Calculated properties

DD-PBE0 on r2SCAN geometries predicts that an extra W atom in amorphous Si3N4 (charge +1, Fermi level at mid-gap, mean over cells' lowest sites) (remark: not checked against measurements; a learned potential made the glass; the guest binds to a flaw of the glass in some cells; the glass settled further in some cells) has an insertion energy relative to an isolated W atom of -4.26 eV. PBEsol on HSE06 geometries gives the (B_Al–Zr_Al) defect complex in 2H-AlN (charge -1, spin 1, about Cs symmetry, nucleus: Al with 4 N at 1.90 to 1.91 Å, 2.97 Å from the atom with the most spin, mean of 2 alike) (remark: sensitive to the k-mesh; the isotropic part lacks core polarization) an a_iso(²⁷Al) of 15.1 MHz and a ²⁷Al anisotropic hyperfine constant b (A∥ = a + 2b) of 3.49 MHz. HSE06-D3(BJ)//r2SCAN+rVV10 predicts that the etch step (*O)SiF3 + H2O(g) → *OH + SiF3(OH)(g) (H2O breaking the last Si-O back bond; once the site has reacted with 2 HF) on low-cristobalite SiO2(101) with 4.9 NH2 per square nanometre (in-plane cell area of 1.63 nm²) (remark: not checked against measurements; a better way to the gas may need less; the surface is metastable, as it has a lower form) has a desorption energy of the gas-phase product of 0.82 eV. r2SCAN on r2SCAN+rVV10 geometries gives the reaction Si-C + CH3OH → Si-OCH3 + H-C of one molecule with one Si-C bond in SiCO glass without hydrogen (carbon content 9 at.%, represented by Si42C10O64) (for one 1.97 Å bond taken because it yields a low product, the attacked Si being bonded to 3 O and 1 C and the leaving C to 4 Si, with angles of 100°, 110° and 111° to that bond) (remark: not checked against measurements; the glass is a bond-switching model; other bonds change too) an energy of the pre-reaction complex relative to the gas-phase molecule and the bare glass of -0.31 eV. rev-vdW-DF2//r2SCAN+rVV10 predicts that MgCp2 adsorbed on bare monoclinic HfO2(001) (0.95 intact molecules per nm²) (remark: not checked against measurements; partly dissociated, with a bond stretched by over 18%; the surface is metastable, as it has a lower form; a bond of the surface opens) has an adsorption energy, defined as E(adsorbate/surface) − E(surface) − E(free adsorbate) of -2.48 eV. DD-r2SCAN predicts that a N_O center in hexagonal La2O3 in P-3m1 (total spin moment of 1 μB in the +2 charge state and 0 μB in the +1 charge state) (remark: one charge is never the lowest (negative U)) has a (+/2+) defect level above the top of the valence band of 2.56 eV and a (+/2+) defect level below the bottom of the conduction band of 3.48 eV. HSE06 on r2SCAN geometries gives H_i at the P-terminated core of the Lomer dislocation in GaP in F-43m (Burgers vector 1/2⟨110⟩, line along ⟨110⟩, glide plane (001), core structure: 5/7 ring, one defect per 15.4 Å of line) (remark: the same calculation in r2SCAN missed its lab check in Si; may be much too strong, as the cell's other dislocations add to the shear; includes the potential of a charged line, which depends on the cell; the crystal between the cell's cores is strongly sheared) a defect–dislocation interaction energy, attraction counted as positive, Fermi energy 0.37 eV above the valence band edge of 0.50 eV and a defect–dislocation interaction energy, attraction counted as positive, Fermi energy 1.59 eV above the valence band edge of 1.48 eV. r²SCAN gives an O atom (bonded to 4 In; 3.15 Å from the defect) at interstitial H (charge +1; as a hydroxyl; nearest metals Ga at 2.6 Å, In at 2.7 Å, In at 2.8 Å, In at 2.8 Å and Ga at 3.1 Å) in amorphous indium gallium oxide with an atomic In:Ga ratio of 2:1 (remark: such values missed their lab check; a learned potential made the glass) a ¹⁷O quadrupole coupling constant (C_Q) of 2.61 MHz and an EFG asymmetry parameter η of 0.79. PBEsol ΔSCF on HSE06+D3(BJ) geometries predicts that an O atom (bonded to 2 Hf at 1.91 to 1.97 Å with an angle of 122°; 2.3 Å from the defect's centre; 1.2 Å into the amorphous HfO2 from the interface) at an O vacancy (charge +2; 3.2 Å into the amorphous HfO2 from the interface) in a stack of amorphous HfO2 on monolayer WS2 (remark: atoms' shifts narrowly missed their lab check; one small model of the interface) has an O 1s CLS vs. mean BE inside defect-free a-HfO2 of -0.06 eV, an O 1s initial-state shift with respect to the average binding energy in the interior of the amorphous HfO2 without the defect of 0.14 eV and a total minus initial-state O 1s BE shift, both measured from the mean line inside the amorphous HfO2 with the defect absent of -0.20 eV. PBEsol ΔSCF on HSE06 geometries gives a Zr atom (bonded to 6 O at 1.94 to 2.37 Å; 2.1 Å from the defect's centre; 0.4 Å into the amorphous ZrO2 from the interface) at an O vacancy (charge +2; 0.5 Å into the amorphous Al2O3 from the interface) in a stack of amorphous ZrO2 on amorphous Al2O3 (remark: atoms' shifts narrowly missed their lab check; one small model of the interface; includes a wider rearrangement of the stack) a total minus initial-state Zr 3d BE shift, both measured from the mean line inside the amorphous ZrO2 with the defect absent of 0.05 eV. transition-state theory on r2SCAN+rVV10 gives the reaction Zr-O + H2S → Zr-SH + H-O of one molecule with one Zr-O bond in a-ZrO2 (at a typical 2.04 Å bond making Zr–O–Zr angles of 106° and 142°, target Zr bonded to 6 O, leaving O to 3 Zr) (remark: not checked against measurements; a learned potential made the glass; other bonds change too; the attacked bond doesn't fully break; no tunnelling or back reaction) a log₁₀(k0/s⁻¹) at 25 °C, with the zero-point term absorbed into the prefactor k0 of 14.3, a log₁₀(k0/s⁻¹) at 400 °C, with the zero-point term absorbed into the prefactor k0 of 13.6 and a log₁₀(k0/s⁻¹) at 900 °C, with the zero-point term absorbed into the prefactor k0 of 13.4. r2SCAN+rVV10 predicts that one Ar atom in amorphous phase of MgAl2O4 (at one cell's bottleneck, in a ring of 4 Al, 1 Mg and 5 O atoms, centred 1.12 Å from the nearest atom of the undisturbed glass, closest contact Ar to Al 2.24 Å) (remark: not checked against measurements; a learned potential made the glass; bonds of the glass change; a lower path may be missing) has an activation energy of permeability (peak of the lowest-barrier path across the glass, gas-phase reference) of 4.10 eV, an overall diffusion barrier along the optimal minimum-energy path (MEP) through the glass, referenced to the lowest-energy site of 3.40 eV and a ZPVE contribution to the permeation energy barrier of 0.04 eV. HSE06 gives O on N's site next to Sc on Ga's site in wurtzite GaN in P63mc (in its lowest form at each charge) (remark: not checked against measurements) a formation energy change ΔE_form at the VBM for defect charge +1 and a -1.5% hydrostatic change in cell volume of 107 meV, a formation energy change ΔE_form at the VBM for defect charge +1 and a +1.5% hydrostatic change in cell volume of -105 meV, a ΔE_form (-2% biaxial strain, (001) plane, q = +1, EF at VBM) of 344 meV, a ΔE_form (+2% biaxial strain, (001) plane, q = +1, EF at VBM) of -223 meV, a change in defect formation energy at -1% strain under uniaxial stress along [100] for charge state +1, most favorable orientation, Fermi level at the VBM of 84 meV and a change in defect formation energy at +1% strain under uniaxial stress along [100] for charge state +1, most favorable orientation, Fermi level at the VBM of -32 meV. HSE06 predicts that the (Ti_Si–Va_N) defect complex in beta-Si3N4 in P63/m (minimum-energy configuration at every charge state) (remark: not checked against measurements) has a defect relaxation volume for q = 0 of 1.3 Å³. r2SCAN+rVV10 gives H-passivated Ge(110), one H per top Ge, with 26.5 nm⁻² O added by adsorption (cell area 1.36 nm²) (remark: a rebuilt layer, which a real surface needn't reach; from a provisional projection) a ⟨ICOHP⟩ of O–Ge bonds, added O bound to 2 Ge of -7.46 eV and an avg. O-Ge bond order from ICOBI, added O on 2 Ge of 0.75. HSE06 gives an N vacancy with added O near the interface of Si2N2O on Si(001) (0.2 Å into the Si from interface 1) (remark: one site in one model; shallow levels aren't counted) a charge state of lowest formation energy with EF at the silicon valence band edge of 1 e and a q at EF = E_CBM of Si of 0.00 e. HSE06 on r2SCAN geometries gives an In atom (bonded to 6 O; 2.94 Å from the defect) at an O vacancy (charge 0; the missing O was bonded to 1 In and 2 Ga; nearest metals Ga at 1.5 Å, Ga at 1.8 Å, In at 2.9 Å, In at 2.9 Å and Zn at 3.2 Å) in a-InGaZnO (In:Ga:Zn = 1:2:1) (remark: such values missed their lab check, which had only other elements; a learned potential made the glass) a QCC C_Q for In-115 of 214 MHz. RPBE//rev-vdW-DF2 gives the decomposition of chemisorbed or physisorbed Hf(NH2)F3 to surface-bound Hf(NH)F3 and H on Hf/N-terminated HfN(100) (remark: this method puts whole depositions too far uphill) a ΔE_rxn (species adsorbed separately) of -0.46 eV. HSE06 predicts that a Pt_Ga center in ordered Ga0.875Al0.125As in F-43m (ordered alloy, Wyckoff position 4a, coordinated by 4 As at an average distance of 2.46 Å) has a dNN(Pt–As) at q = -2 of 2.41 Å and a Pt off-site displacement, q = -2 of 0.11 Å. B3LYP-D4/C-PCM with 12 explicit outer waters predicts that [Sc(C2H4NO2)2(H2O)3]⁺ dissolved in water (capped octahedral, singlet, ligand bound by 2 amine N and 2 carboxyl O; ligand, in any protonation state: glycinate) has an average Sc–O bond distance for coordinated carboxy groups of 2.119 Å, an average Sc–N(amino) bond distance of 2.333 Å, a mean scandium–oxygen distance for inner-sphere water ligands of 2.207 Å, a count of donated hydrogen bonds to outer-sphere water of 8 and a number of HOH···solute hydrogen bonds from the outer waters of 5. r²SCAN gives N_O in amorphous In-Ga oxide (In:Ga = 1:5) (in place of an O atom that had two Ga neighbors at 1.86 and 1.89 Å and one In neighbor at 2.08 Å) (remark: a learned potential made the glass; not checked against measurements, and a related check on crystals missed; a single hole may be bound too weakly; one site in one model; includes a lasting rearrangement of the glass) a correlation energy U including structural relaxation of 1.12 eV. r2SCAN+rVV10 gives the reaction Sr-O + HF → Sr-F + H-O of one molecule with one Sr-O bond in amorphous phase of SrTiO3 (one representative site: d(Sr–O) = 2.66 Å, attacked Sr neighbors 6 O, leaving O neighbors 1 Ti + 3 Sr, ∠Sr–O–X = 96°, 98°, 107° from this bond) (remark: this method missed its lab check on reaction energies; a learned potential made the glass; other bonds change too; the search is unsure in glasses with a metal; the molecule falls apart with no barrier) a ΔE_rxn (vs. free molecule + empty glass, negative = favourable) of -1.08 eV. r²SCAN gives an O atom (bonded to 2 In and 2 Zn; 3.48 Å from the defect) at interstitial H (charge -1; as a hydroxyl; nearest metals Zn at 2.4 Å, Zn at 2.4 Å, Zn at 2.4 Å, Ga at 2.6 Å and In at 2.7 Å) in a-InGaZnO (In:Ga:Zn = 5:1:6) (remark: such values missed their lab check; a learned potential made the glass; it may ionize in a larger cell; metals trap two of the electrons, and in HSE06 such forms are almost never as stable as charge +1; includes a lasting rearrangement of the glass; the sign means little, as η is near 1) a ¹⁷O quadrupole coupling constant (C_Q) of -0.81 MHz and an EFG asymmetry parameter η of 0.98. RPBE//r2SCAN+rVV10 gives the etch reaction LiF(s) + Htfac(g) → Li(tfac)(g) + HF(g) (tfac = trifluoroacetylacetonate) of bulk solid phase of LiF in Fm-3m (remark: only r2SCAN+rVV10 has a lab check's verdict) a net reaction energy per atom removed of 1.53 eV. LAK on r2SCAN geometries predicts that an O atom (bonded to 4 In; to 3 In without the defect; 2.63 Å from the defect) at an O vacancy holding two H (charge +2; as one H on metal and a hydroxyl; the missing O was bonded to 3 In and 1 Zn; nearest metals In at 2.1 Å, In at 2.1 Å, In at 2.6 Å, Zn at 2.9 Å and In at 3.2 Å) in amorphous In-Zn oxide (In:Zn = 2:1) (remark: such values missed their lab check; a learned potential made the glass) has a ¹⁷O quadrupole coupling constant (C_Q) of 3.41 MHz. PBEsol predicts that the band of the bend of OH bonded to Ga and Mo (the higher in wavenumber of 2 such; one mode per cell) at the reacting site after the step O-H* + MoO2Cl2 → O-MoO2Cl* + HCl on amorphous InGaZnO4 surface with 6.9 OH groups per nm² (simulation cell of 1.2 nm²) (remark: not checked against measurements; one small patch, and a learned potential made the glass; the product may have lower forms) has an integrated IR absorption intensity per cell, polarised along the surface normal of 10 km/mol. r2SCAN molecular dynamics gives the recoil ejection of Al from the surface of clean Al(110) + 6.7 Br/nm² (Al kicked along the outward surface normal, bonded to the surface by 7 Al-Al and 2 Al-Br bonds, 2.24 Å beneath the topmost atom, 0.90 nm² supercell, T = 0 K) (remark: not checked against measurements) an estimated outward kinetic energy Ek retained by AlBr2 after ejection by a recoil of 9.541 eV of 0.70 eV. LAK on r2SCAN geometries predicts that an O atom (bonded to 3 In and 1 Zn at 2.06 to 2.30 Å) in amorphous indium zinc oxide with an atomic In:Zn ratio of 5:1 (pristine structure from quench run 7) (remark: such values missed their lab check; a learned potential made the glass) has a ¹⁷O quadrupole coupling constant (C_Q) of -1.47 MHz. r2SCAN+rVV10 predicts that a free-standing (001) slab of antipolar orthorhombic (Pbca) Hf0.5Zr0.5O2 with 6 cation layers (indexed on a 10.0 × 5.2 × 5.1 Å cell, Hf and Zr in alternate planes, bare, doped with 2 N for O and 1 O vacancy per 53 Å² cell, dopants in the middle layers) (remark: not checked against measurements; the doped film is only metastable; includes a lasting rearrangement of the host) has an average bond-vector change from doping in the 1-from-surface cation layer, both-face mean of 0.40 Å, an average bond-vector change from doping in the 2-from-surface cation layer, both-face mean of 0.31 Å and an average bond-vector change from doping in the 3-from-surface cation layer, both-face mean of 0.24 Å. r2SCAN ΔSCF on r2SCAN+rVV10 geometries predicts that a surface Zn atom (bonded to 4 O; 1.4 Å below the adsorbate-free surface's top heavy atom) beside the adsorbed product of the step OH* + NH3 → NH2* + H2O on hydroxyl-covered wurtzite-type ZnO(0001) bearing 5.6 bridge-bonded OH groups per square nanometer (adsorbed at a surface density of 0.92 × 10¹⁴ per cm²) (remark: the slab has an unscreened polarization field; the slab's own field lowers the top's lines by roughly 0.2 eV against the substrate's; the product may have lower forms) has a ΔBE(Zn 2p3/2) vs. the substrate peak of 0.70 eV and an initial-state term of ΔEB(Zn 2p3/2) relative to the substrate line of 0.51 eV. CCSD(T)//ωB97X-D3(BJ) predicts that the gas-phase dissociation La(vinyl)3 → La(vinyl)2 + C2H3 (remark: not checked against measurements) has a bond dissociation energy at 0 K of 3.34 eV. ωB97M-V//ωB97X-D3(BJ) predicts that the gas-phase dissociation WCl5(OtBu)⁻ → WCl4(OtBu)⁻ + Cl (remark: not checked against measurements; far from the other functionals) has a dissociation energy (T = 0 K) of 3.20 eV.